Calculated properties

crystal; symmetry; case; theory; remark; result
monoclinic HfO2; P21/c; Na on Hf's site, net spin 1 μB at charge 0 and 0 μB at charge -1, in a metastable form at charge 0; r²SCAN + one-dimensional multiphonon theory with HSE06 coupling; "the host also self-traps holes; from an extrapolated curve; near or past the s-wave limit, so it only shows fast capture; such values missed their lab check badly, and real capture can be far faster"; direct multiphonon hole capture cross-section at 300 K, charge state -1 3.6e-15 cm²
4H-silicon carbide; -; beryllium at the carbon position (Be_C), at a cubic (k) C lattice site, total spin moment 1 μB in the +3 charge state and 0 μB in the +2 charge state; DD-r²SCAN + one-dimensional multiphonon theory with HSE06 coupling; "it has rearranged away from the named sites; a lower electronic state was found; the repulsion is overstated; such values missed their lab check badly, and real capture can be far faster"; direct multiphonon hole capture cross-section at 300 K, charge state +2 9.8e-20 cm²
diamond cubic Si; Fd-3m; S on Si's site next to interstitial Cl, net spin 0 μB at charge +1 and 1 μB at charge 0; HSE06 + one-dimensional multiphonon theory; "it has rearranged away from the named sites; one vibration describes it poorly; from an extrapolated curve; such values missed their lab check badly, and real capture can be far faster"; "electron capture cross section by direct multiphonon emission at 300 K for the defect in charge state +1 7e-14 cm²; electron capture cross section by direct multiphonon emission at 150 K for the defect in charge state +1 7.9e-14 cm²; electron capture cross section by direct multiphonon emission at 450 K for the defect in charge state +1 5.3e-14 cm²; electron trapping coefficient at 300 K via direct multiphonon emission, trap charge state +1 prior to capture 1.4e-06 cm³/s; local Arrhenius activation energy of the electron-capture cross-section σn at about 300 K, trap charge +1 before capture -0.01 eV"
wurtzite GaN; P63mc; vacancy of Ga next to interstitial H, net spin 1 μB at charge -1 and 0 μB at charge -2; HSE06 + one-dimensional multiphonon theory; "other routes probably dominate; depends on where the coupling is taken; such values missed their lab check badly, and real capture can be far faster"; "electron capture cross section by direct multiphonon emission at 300 K for the defect in charge state -1 3.4e-21 cm²; electron capture cross section by direct multiphonon emission at 150 K for the defect in charge state -1 4.1e-22 cm²; electron capture cross section by direct multiphonon emission at 450 K for the defect in charge state -1 1.4e-20 cm²; electron trapping coefficient at 300 K via direct multiphonon emission, trap charge state -1 prior to capture 8.8e-14 cm³/s; local Arrhenius activation energy of the electron-capture cross-section σn at about 300 K, trap charge -1 before capture 0.09 eV"
alpha-quartz SiO2; P3221; B on Si's site next to interstitial H, net spin 1 μB at charge -1 and 0 μB at charge -2; HISS + one-dimensional multiphonon theory with HSE06 coupling; "one charge is never the lowest (negative U); it has rearranged away from the named sites; the pair isn't bound at some charges; one vibration describes it poorly; the repulsion is overstated; depends on where the coupling is taken; such values missed their lab check badly, and real capture can be far faster"; electron capture cross section by direct multiphonon emission at 300 K for the defect in charge state -1 6.2e-18 cm²
IGZO; #10; phosphorus at the oxygen position (P_O), cation-ordered structure, O site coordinated by 2 Ga + 2 Zn, average distance 2.03 Å, total magnetic moment 0 μB for q = +1 and 1 μB for q = 0, metastable configuration for q = +1; DD-r²SCAN + one-dimensional multiphonon theory with HSE06 coupling; "one charge is never the lowest (negative U); one vibration describes it poorly; from an extrapolated curve; other routes probably dominate; such values missed their lab check badly, and real capture can be far faster"; electron capture cross section by direct multiphonon emission at 300 K for the defect in charge state +1 6e-20 cm²
β-silicon nitride; -; magnesium at the silicon position (Mg_Si), overall spin moment 1 μB when the defect charge is -1, 0 μB when it is -2; DD-r²SCAN + one-dimensional multiphonon theory with HSE06 coupling; "from an extrapolated curve; near or past the s-wave limit, so it only shows fast capture; such values missed their lab check badly, and real capture can be far faster"; direct multiphonon hole capture cross-section at 300 K, charge state -2 1.3e-15 cm²